First-principles data

crystal	symmetry	system	method	remark	theoretical band gap [eV]	observed
Ga5PAs3Sb	Cm	(010) surface, 6.0 Å film	DFT (r2SCAN)	-	0.46	-
W3Ir	Pm-3n, no. 223	-	DFT (r2SCAN)	-	0.00	W3Ir (phase not stated): band gap 0 eV (a metal, no gap)
TaCo3	I4/mmm, no. 139	(100) surface, 3.6 Å film	BEEF-vdW	-	0.00	-
CsRh2As2	I4/mmm	(101) surface, 3.8 Å film	DFT-LDA	-	0.00	-
H2InPO5	P-1, no. 2	-	hybrid DFT (HSE06)	-	5.53	-
Mn4CuS8	F-43m, no. 216	(001) surface, 9.2 Å film	DFT (r2SCAN)	not the ground state	0.00	-
RuNi2Cu	R3m	(11-20) surface, 5.1 Å film	hybrid DFT (HSE06)	-	0.00	-
FeCo5Ni12	Cmmm, no. 65	(010) surface, 10.5 Å film	hybrid DFT (HSE06)	-	0.00	-
SrCaSCl2	P2/m, no. 10	-	rVV10	-	3.45	-
Zr2CuAuIn2	P-4m2	-	SCAN	-	0.00	-
Sr2GaSbP	P21/m, no. 11	(010) surface, 4.4 Å film	HSE12	-	0.27	-
NbAg3	Fm-3m, no. 225	-	DFT (PBEsol)	-	0.00	-
MnAu3	I4/mmm, no. 139	(100) surface, 4.0 Å film	DFT (r2SCAN)	-	0.00	-
Al2SbBi	I-42d, no. 122	-	r²SCAN+rVV10	-	1.09	-
SrCa3Zn2	P4mm	-	hybrid DFT (HSE06)	-	0.00	-
CaMg4Ge3	P4/mmm, no. 123	-	rev-vdW-DF2	-	0.00	-
Cd4Se3Te	R3m, no. 160	(11-20) surface, 8.7 Å film	hybrid DFT (HSE06)	-	2.13	-
In2Te	C2/m, no. 12	-	mBEEF	-	0.00	-
TiAuAl	-	(11-20)-oriented film, about 9 Å thick, with Ga for the outermost Al	DFT (PBEsol)	-	0.00	-
Nb2Co	I4/mcm	(101) surface, 3.8 Å film	r²SCAN+rVV10	-	0.00	-
Ca4In2Ga2PN3	I4mm, no. 107	-	MGGAC	-	0.00	-
CoB	Cmcm	-	DFT-LDA	-	0.00	CoB (Pnma): band gap 0 eV (a metal, no gap)
HfTe4	P4/mcc, no. 124	(110) surface, 9.2 Å film	hybrid DFT (HSE06)	-	0.70	-
MoRh2Zn	P4/mmm, no. 123	(110) surface, 5.9 Å film	TM	-	0.00	-
Pd5Ni7	-	(100)-oriented film, about 12 Å thick ({10-12} on the underlying hexagonal axes), with Fe for the outermost Pd	hybrid DFT (HSE06)	-	0.00	-
CrTi2TaN4	P2/m	-	hybrid DFT (HSE06)	-	0.00	-
MnPd4	I4/m, no. 87	(110) surface, 12.9 Å film	N12	not the ground state	0.00	-
LaAuGe	-	(11-20)-oriented film, about 9 Å thick (on the ordered crystal's own axes)	HISS	-	0.00	-
Pd2NiF8	C2/m, no. 12	(100) surface, 13.4 Å film	DFT (PBEsol)	not the ground state	0.00	-
Li4CuNBr2	Immm, no. 71	-	TM	-	1.19	-
Cu4ZnCdAl2Te8	Amm2, no. 38	-	BLYP	-	0.00	-
Ta3WC3	R3m	(11-20) surface, 4.6 Å film	hybrid DFT (HSE06)	-	0.00	-